According to RPBE, a pair made of O at the S position and F at the S position in 2H-molybdenum disulfide (No. 194) (2H structure with measured lattice constants, Cs-symmetric defect in charge state -1) has an average O–Mo bond length over 3 bonds to the defect O of 2.057 Å and an average F–Mo bond length over 2 bonds to the defect F of 2.165 Å.